{"compound": "the gas-phase protolysis In(CH3)Cl2 + HCl → InCl3 + CH4", "method": "ωB97X-D3(BJ)", "ΔS‡ (298 K, 1 bar, singlet path, vs. separated reactants) [J/(mol K)]": -147.3, "ZPVE term in the enthalpy barrier for the singlet channel with respect to infinitely separated reactants [kJ mol⁻¹]": -1.2}
{"compound": "the gas-phase abstraction Cu(iPr-amd) + NH2 → Cu(CH3CH(CH3)NC(CH2)NCH(CH3)CH3) + NH3", "system": "iPr-amd: N,N'-diisopropylacetamidinate", "method": "ωB97X-D3(BJ)", "entropy of activation at 298 K and 1 bar (doublet pathway, from separated reactants) [J/(mol K)]": -178.4, "zero-point energy correction to the activation enthalpy from separated reactants (doublet pathway) [kJ mol⁻¹]": 4.5}
{"compound": "bimolecular metathesis of gaseous SiH2(CH3)(N(CH3)2) and Al(CH3)3 to gaseous SiH(CH3)2(N(CH3)2) and AlH(CH3)2", "method": "ωB97X-D3(BJ)", "ΔS‡ (298 K, 1 bar, singlet path, vs. separated reactants) [J/(mol K)]": -193.8, "ZPVE term in the enthalpy barrier for the singlet channel with respect to infinitely separated reactants [kJ mol⁻¹]": 13.0}
{"compound": "protonolysis reaction SiH2I2(g) + CH3SH(g) → SiH2ISCH3(g) + HI(g)", "method": "ωB97X-D3(BJ)", "ΔS‡ (298 K, 1 bar, singlet path, vs. separated reactants) [J/(mol K)]": -166.6, "ZPVE term in the enthalpy barrier for the singlet channel with respect to infinitely separated reactants [kJ mol⁻¹]": 1.2}